When Cl6 H4 N1 W1 [C2/c, No. 15] is calculated with r2SCAN+U+rVV10, the enthalpy of formation is -0.85 eV atom⁻¹.
We ran DFT (r2SCAN) on Mn4 Pt15 Sn1 [P4/mmm, No. 123] and found that its DOS at the Fermi level (SOC included) is 0.71 per eV per atom.
We ran r2SCAN+rVV10 on Ba6Nb5S17 [P1] and found that its shortest Nb–S distance is 2.28 Å and its shortest Ba–S distance is 3.24 Å.
We ran DFT (r2SCAN) on Au1 Ba5 In4 [P4/mmm, No. 123] and found that its shortest Ba–Au distance is 3.54 Å and its shortest Ba–In distance is 3.64 Å.
We ran DFT (r2SCAN) on Rh4 Sc1 Zr3 [Pmmm, No. 47] and found that its Sc 3d orbital occupancy per atom is 1.7, its centre of gravity of the occupied Sc 3d states with respect to the Fermi energy is -2.80 eV, its Zr 4d orbital occupancy per atom is 2.9, its centre of gravity of the occupied Zr 4d states with respect to the Fermi energy is -3.08 eV, its Rh 4d orbital occupancy per atom is 8.3 and its centre of gravity of the occupied Rh 4d states with respect to the Fermi energy is -3.22 eV.
When Ba1 Hg1 O6 Os1 [C2, No. 5] is calculated with DFT (r2SCAN), the hull distance is 53 meV atom⁻¹, the cohesive energy is 4.46 eV atom⁻¹, the density ρ is 6.63 g/cm^3 and the formation enthalpy with spin-orbit coupling is -1.385 eV atom⁻¹.
When N1 Pd1 Ti6 [P-1, No. 2] is calculated with DFT (r2SCAN), the width of the energy range where the principal components of Re ε differ in sign is 0.00 eV and the average interband dielectric loss factor ε″ over the 800–2500 nm band is 43.
We ran DFT (r2SCAN) on Ce2 Ge5 Ir3 [Ibam, No. 72] and found that its DOS at E_F is 0.59 per eV per atom.
When Al1 Mg2 Sc3 [P4/mmm, No. 123] is calculated with DFT (r2SCAN), the spin-wave bandwidth is 183 meV.
We ran r2SCAN+U on Mn1 Na2 O4 Zn1 [P2/m, No. 10] and found that its mean Bader effective charge Q_B of Na is 0.86 e, its mean Bader effective charge Q_B of Zn is 1.32 e, its mean Bader effective charge Q_B of Mn is 1.97 e and its mean Bader effective charge Q_B of O is -1.25 e.
We ran r2SCAN+rVV10 on Cs1 Np1 S4 Ti1 [P-1, No. 2] and found that its electron effective mass m* along a direction tilted 19° from the reciprocal axis b* is 2.9 m_e, its electron mass 18° off the a-axis is 4.4 m_e and its electron effective mass at 3° from c* is 8.4 m_e.
We ran r2SCAN+U+rVV10 shifted to the HSE06 gap on Fr4CoO4 [C2/m] and found that its calculated optical absorption onset relative to E_g is 0.43 eV, its threshold energy for direct absorption of 10 per micrometer is 3.04 eV, its coefficient of direct absorption for 589 nm light is 0.00 per μm and its photovoltaic efficiency limit of a 0.5 μm film from direct optical transitions is 5.9 %.
We ran r2SCAN+rVV10 on N1 Sr3 [P6_3/mcm, No. 193] and found that its shortest Sr–N distance is 2.58 Å.
When RuPt4 [R-3m] is calculated with DFT (r2SCAN), the real part ε_1 of the complex permittivity for 633 nm light is -28 and the dielectric loss factor ε″ at 633 nm wavelength is 26.
When As1 La4 S3 [Pm-3m, No. 221] is calculated with r2SCAN+rVV10 (remark: metallic, and in good metals electrons carry most of the heat), the bulk modulus divided by modulus of rigidity is 1.82, the speed of longitudinal sound waves is 5.01 km/s, the shear sound velocity is 2.82 km/s, the average sound velocity is 3.14 km/s, the Θ_D is 314 K and the κ_min is 0.67 W m⁻¹ K⁻¹.
We ran DFT (r2SCAN) on Ca1 Ga4 V2 [I4/mmm, No. 139] and found that its V 3d orbital occupancy per atom is 4.0, its centre of gravity of the occupied V 3d states with respect to the Fermi energy is -1.50 eV, its Ga 4s orbital occupancy per atom is 1.1, its centre of gravity of the occupied Ga 4s states with respect to the Fermi energy is -6.90 eV, its Ga 4p orbital occupancy per atom is 2.4 and its centre of gravity of the occupied Ga 4p states with respect to the Fermi energy is -3.24 eV.